Simulation summary

Q: What does r2SCAN meta-GGA give for In2BNAs2 (space group P3m1, #156) (remark: doubtful: it includes the strain energy of another functional's geometry)?
A: The ΔHf is 0.0 eV/atom.

Q: What does MACE-MPA-0+D3(BJ) (machine-learned potential) give for In2GaAlSe6 (space group P-6m2)?
A: The ΔHf is -0.5 eV/atom.

Task: estimate the r2SCAN+rVV10 result for TiSnS3Se (space group P3m1, #156).
Answer: ΔHf -1.0 eV/atom

Task: estimate the revTPSS result for Ta2NbCN2 (space group Cm, #8) (remark: doubtful: it includes the strain energy of another functional's geometry).
Answer: ΔHf -0.9 eV/atom

When Ta2O5 (phase not stated) is measured, the formation enthalpy is -488.8 kcal/mol, or -3.028 eV/atom (298 K, combustion calorimetry).
Task: estimate the DFT (PBE) result for Ta2O5 (space group Cmmm).
Answer: ΔHf -2.9 eV/atom

Q: What does DFT (PBE) give for Li4YSbO6 (space group C2, #5)?
A: The ΔHf is -2.1 eV/atom.

Task: estimate the DFT-LDA result for 1T-PtSe2 (space group P-3m1, #164).
Answer: ΔHf -0.4 eV/atom

Task: estimate the DFT (PBE) result for Ba2ScNbO6 (space group P4/mmm, #123).
Answer: ΔHf -3.1 eV/atom

Task: estimate the DFT (PBEsol) result for Al5InN6 (space group P4/mmm, #123).
Answer: ΔHf -1.0 eV/atom

Experiment gives Li2Si2O5 (Ccc2) a formation enthalpy of -602.5 kcal/mol (298 K, crystalline, from the elements).
Q: What does r2SCAN meta-GGA give for Li2Si2O5 (space group Ccc2, #37) (remark: doubtful: it includes the strain energy of another functional's geometry)?
A: The ΔHf is -2.9 eV/atom.

Experimentally, ScF3 (Pm-3m) has a formation enthalpy of -1629.2 kJ/mol (298 K).
Q: What does DFT (PBE) give for ScF3 (space group Pm-3m, #221)?
A: The ΔHf is -4.0 eV/atom.

Q: What does DFT-LDA give for YSbTe4 (space group P-6m2, #187) (remark: doubtful: it includes the strain energy of another functional's geometry)?
A: The ΔHf is -0.4 eV/atom.

Task: estimate the DFT (PBE) result for Hf2TiNiSi4 (space group Pm, #6).
Answer: ΔHf -0.6 eV/atom

Q: What does MACE-MPA-0 (machine-learned potential) give for In5AlPSb5 (space group Cm, #8)?
A: The ΔHf is -0.1 eV/atom.

Task: estimate the PET-OMat-S (machine-learned potential) result for HfTaCSi (space group R3m, #160).
Answer: ΔHf -0.6 eV/atom

Task: estimate the SevenNet-0 (machine-learned potential) result for NiCo3Si8 (space group Cmmm).
Answer: ΔHf -0.5 eV/atom

Task: estimate the DFT (PBE) result for NbW (space group P3m1, #156) (remark: doubtful: it includes the strain energy of another functional's geometry).
Answer: ΔHf 0.4 eV/atom

Task: estimate the MACE-MPA-0 (machine-learned potential) result for Y2AlGaO6 (space group R3).
Answer: ΔHf -3.1 eV/atom

Q: What does DFT-LDA give for Fe2Ga3Al3 (space group P2/m, #10) (remark: doubtful: it includes the strain energy of another functional's geometry)?
A: The ΔHf is -0.3 eV/atom.

Task: estimate the LAK result for BaPd2P2 (space group P4/mmm) (remark: doubtful: it includes the strain energy of another functional's geometry).
Answer: ΔHf -0.8 eV/atom

Task: estimate the r2SCAN+D3(BJ) result for TaNb2VO10 (space group Pm, #6).
Answer: ΔHf -2.8 eV/atom

Q: What does DFT (PBEsol) give for Ba2SnO4 (space group Pnma)?
A: The ΔHf is -2.3 eV/atom.

Q: What does DFT (PBE) give for RbFe2Bi2 (space group I4/mmm, #139) (ferromagnetic order) (remark: doubtful: it includes the strain energy of another functional's geometry)?
A: The ΔHf is 0.1 eV/atom.

Q: What does DFT (PBE) give for Hf4N3 (space group I4/mmm, #139) (remark: doubtful: it includes the strain energy of another functional's geometry)?
A: The ΔHf is -1.5 eV/atom.